Computed values

Formula, Space group, System, Method, Remark, Result
SiSn, P-3m1, -, revTPSS, doubtful: it includes the strain energy of another functional's geometry, E_f 0.2 eV/atom
Co3PdSi4, R3, -, WC, -, density of states within about 0.2 eV of the Fermi energy 0.433 states/eV per atom
BaSrTi2O6, I4mm, (001)-plane biaxial strain: -1.2%, DFT-PBEsol, -, average electron effective mass 0.57 m₀
Sn2Ge3Se3Te2, R3m, "+2.4% uniaxial deformation along [010], cell otherwise fixed", DFT-PBEsol, doubtful: the gap is so narrow that the bands may be crossed or inverted, calculated smallest valence-to-conduction band gap at the same k-point 0.243 eV
BaSrZr2O6, Cmcm, (001)-plane biaxial strain: +0.8%, MACE-MPA-0 (machine-learned potential), -, strain energy per atom 1.649 meV/atom; average in-plane stress (σ_xx + σ_yy)/2 (tensile > 0) 2.211 GPa
Cr6Co7Ga16, Fm-3m, -, DFT-PBE, -, volume per atom 14 Å3/atom
Mg2PtPb, P63/mmc, -, DFT-PBEsol, -, volume per atom 20 Å3/atom
CuAl, Pm-3m, using the NiAl cell parameters, PET-MAD-S 1.6 (machine-learned potential), without LO-TO splitting, ω_max(Γ) 316 cm-1